formula & space group & system & theory & remark & result \\
\hline
BaNbRhO$_{6}$ & P312 & (11$\bar{2}$0) slab, 10.5-Å-thick slab & r2SCAN & - & maximum atom-resolved spin moment 0.569 Bohr magnetons \\
Al$_{6}$P$_{3}$AsSb$_{2}$ & P3m1 & Ge-for-Al substitution (site 4 of 6), 1-in-18 replacement & PET-OMat-S (machine-learned potential) & - & substitution energy E$_{sub}$ 0.81 eV \\
In$_{4}$PAs$_{2}$Sb & P$\bar{4}$m2 & Ge-for-P substitution, 1-in-4 replacement & PET-OMAD-S (machine-learned potential) & - & substitution energy E$_{sub}$ 0.95 eV \\
ordered Ta$_{0.5}$Nb$_{0.5}$C & P4/nmm & - & PBEsol & - & near-Fermi-level density of states (DOS, window half-width ≈ 0.4 eV) 0.333 states/eV per atom \\
SnPt$_{7}$Al$_{4}$ & Cm & close dopant pair & HSE06 & doubtful: it includes the strain energy of another functional's geometry & energy of the pair relative to the two isolated defects 1.259 eV \\
TaNb3P4 & Cm & neutral Nb vacancy (site 1 of 3), 24-atom cell, from the pure elements & r2SCAN & - & energy of formation 4.69 eV \\
Y$_{4}$GeBiTe$_{2}$ & P2/m & - & LDA & doubtful: it includes the strain energy of another functional's geometry & ΔE$_{f}$ -1.24 eV/atom \\
antiferrodistortive strontium titanium oxide & - & Au-for-Ti substitution, 1-in-8 replacement & WC & doubtful & total spin magnetic moment of the cell 0.070 Bohr magnetons; maximum atom-resolved spin moment 0.027 Bohr magnetons \\
Hf$_{2}$NbSb & P4/mmm & Zr-for-Nb substitution, 1-in-8 replacement & r²SCAN+SOC & - & substitution energy E$_{sub}$ 0.03 eV \\
tellurium (Te) & Pm$\bar{3}$m & (111) slab, 9.1-Å-thick slab & MS2 & doubtful & near-Fermi-level density of states (DOS, window half-width ≈ 0.2 eV) 0.720 states/eV per atom \\
FrK$_{2}$CrO$_{4}$ & I$\bar{4}$2m & (100) slab, 6.4-Å-thick slab & HSE06 & - & E$_{vac}$ − E$_{CBM}$ 0.86 eV \\
Ti3Fe3As2P & P-6 & - & r2SCAN & - & near-Fermi-level density of states (DOS, window half-width ≈ 0.4 eV) 0.699 states/eV per atom; mixing energy relative to TiFeP and TiFeAs in the P$\bar{6}$2m structure 1.957 meV per atom \\
HfCrAuSi$_{2}$ & I$\bar{4}$m2 & - & PBEsol & - & theoretical band-gap energy 0.00 eV \\
Co$_{3}$AuSn$_{2}$ & P$\bar{3}$m1 & (10$\bar{1}$0) slab, 11.2-Å-thick slab & PBEsol & - & total magnetic moment per atom 0.42 Bohr magnetons per atom \\
Cs2WBr6 & No. 225 & (110) surface plane, 11.2 Å film & r2SCAN & - & mean distance to the closest neighbouring atom 2.801 Å; slab thickness between the outermost nuclei 11.11 Å; shortest interatomic distance d$_{min}$ 2.512 Å \\
V$_{4}$AgTe$_{8}$ & I$\bar{4}$m2 & neutral Ag-on-Te antisite (4-fold site), supercell size: 26 atoms, reference: pure elements & r2SCAN & - & energy of formation 1.88 eV \\